Computed values

crystal & symmetry & method & K$_0$ [GPa] \\
\hline
hexagonal indium gallium aluminum selenide (In$_{2}$GaAlSe$_{6}$) & P-6m2, hexagonal & PBE+D3(BJ)-ATM & 62 \\